Simulation summary

Calculations on WC in P6$_3$mc (-1% isotropic strain within the (0001) plane) with GGA-PBEsol yield a DOS within ~0.2 eV of E$_F$ of 0.406 states/eV per atom, a strain energy of 2.162 meV atom⁻¹ and an average in-plane stress (σ$_{xx}$ + σ$_{yy}$)/2 (tensile > 0) of -2.405 GPa.
With r²SCAN, we obtain for BaIrAgIn$_2$ in I4mm (+0.5% uniaxial strain parallel to [110]) a DOS within ~0.2 eV of E$_F$ of 0.573 states/eV per atom, a strain energy of 0.030 meV atom⁻¹ and a uniaxial stress (tension positive) of 0.198 GPa.
Calculations on 4H-Ag in P6$_3$/mmc with GGA-PBE yield a DOS within ~0.2 eV of E$_F$ of 0.272 states/eV per atom and an average electron speed at the Fermi level of 13.57 10⁵ m/s.
With GGA-PBEsol, we obtain for Cd2SeTe in R-3m (+2.4% uniaxial strain along [0001], other dimensions held) a DOS within ~0.2 eV of E$_F$ of 0.317 states/eV per atom, an average electron speed at the Fermi level of 4.959 10⁵ m/s, a strain energy of 3.925 meV atom⁻¹ and a uniaxial stress (tension positive) of 2.145 GPa.
Calculations on Pb$_2$BiNbO$_6$ in P4/mmm with GGA-PBE yield a DOS within ~0.2 eV of E$_F$ of 0.188 states/eV per atom.
With LDA, we obtain for ordered SnS$_{0.5}$Se$_{0.5}$ in P3m1 a DOS within ~0.2 eV of E$_F$ of 0.121 states/eV per atom.
With GGA-PBEsol, we obtain for TaAl3 in Pm-3m (on the lattice of TaIr3) a DOS within ~0.2 eV of E$_F$ of 0.518 states/eV per atom and an average electron speed at the Fermi level of 5.832 10⁵ m/s.
With LDA, we obtain for Co$_3$Ni$_3$PdZn in P4mm a DOS within ~0.2 eV of E$_F$ of 1.209 states/eV per atom, a spin polarization near E$_F$ of -71.42 % and a maximum atom-resolved spin moment of 1.679 Bohr magnetons.
With GGA-PBE, we obtain for ordered IrGe$_{0.25}$Si$_{0.75}$ in R3 (remark: doubtful) a DOS within ~0.2 eV of E$_F$ of 0.104 states/eV per atom.
With rev-vdW-DF2, we obtain for VTiGe$_2$Si$_2$ in F222 a DOS within ~0.2 eV of E$_F$ of 0.375 states/eV per atom.
With r²SCAN, we obtain for ordered Zr$_{0.5}$Ti$_{0.5}$Se$_2$ in P2/m a DOS within ~0.2 eV of E$_F$ of 0.130 states/eV per atom.
With PW91, we obtain for CaYAl8 in Cmmm (+2.4% uniaxial strain along [010]) a DOS within ~0.2 eV of E$_F$ of 0.491 states/eV per atom.
Calculations on Cu$_4$As$_2$Se in P$\bar{6}$m2 with GGA-PBEsol yield a DOS within ~0.2 eV of E$_F$ of 0.550 states/eV per atom.
Calculations on Sn$_2$P in I4$_1$/amd (+1.5% isotropic strain within the (001) plane) with RPBE yield a DOS within ~0.2 eV of E$_F$ of 0.384 states/eV per atom.
With GGA-PBE, we obtain for RuCoSnAl in P4mm (-1% isotropic strain within the (001) plane) a DOS within ~0.2 eV of E$_F$ of 0.384 states/eV per atom, a spin polarization near E$_F$ of 9.60 %, a maximum atom-resolved spin moment of 0.476 Bohr magnetons, a strain energy of 2.870 meV atom⁻¹ and an average in-plane stress (σ$_{xx}$ + σ$_{yy}$)/2 (tensile > 0) of -3.106 GPa.
With GGA-PBEsol, we obtain for Mn$_4$NiZn$_5$ in Cmmm (+3% isotropic strain within the (001) plane) a DOS within ~0.2 eV of E$_F$ of 0.654 states/eV per atom, a spin polarization near E$_F$ of -31.79 %, a maximum atom-resolved spin moment of 2.862 Bohr magnetons and an average in-plane stress (σ$_{xx}$ + σ$_{yy}$)/2 (tensile > 0) of 1.392 GPa.
With GGA-PBEsol, we obtain for RuCuTi2 in P4/mmm (on the lattice of RuCuAl2) a DOS within ~0.2 eV of E$_F$ of 0.882 states/eV per atom, an average electron speed at the Fermi level of 2.793 10⁵ m/s, an orientationally averaged unscreened plasma frequency of 4.442 eV, an intraband plasma frequency ω$_p$ (E ∥ ab) of 4.143 eV, a ħω_p,c of 4.986 eV and an orientation-averaged ρλ product of 8.798 10⁻¹⁶ Ω m².
Calculations on Ti$_3$NiSi$_4$ in Pm (+0.5% uniaxial strain parallel to [010]) with r²SCAN yield a DOS within ~0.2 eV of E$_F$ of 0.534 states/eV per atom.
With GGA-PBEsol, we obtain for Co2NiGe6 in P-3m1 (at 3 GPa) a DOS within ~0.2 eV of E$_F$ of 0.277 states/eV per atom.
Calculations on LiAlNb$_2$O$_6$ in Pmm2 (pressure: 6 GPa) with r²SCAN yield a DOS within ~0.2 eV of E$_F$ of 0.321 states/eV per atom.
With GGA-PBE, we obtain for RuNi2Ge in Fm-3m a DOS within ~0.2 eV of E$_F$ of 1.325 states/eV per atom and an average electron speed at the Fermi level of 1.691 10⁵ m/s.
With vdW-DF-cx, we obtain for Hf3NbN4 in R-3m a DOS within ~0.2 eV of E$_F$ of 0.335 states/eV per atom.
Calculations on ordered Zr$_{0.4}$Ti$_{0.6}$N in I4/mmm (-0.75% isotropic strain within the (001) plane) with r²SCAN yield a DOS within ~0.2 eV of E$_F$ of 0.394 states/eV per atom.
With LAK, we obtain for YAgO$_2$ in P$\bar{6}$m2 (initial space group P$\bar{6}$m2) (remark: doubtful) a DOS within ~0.2 eV of E$_F$ of 0.061 states/eV per atom.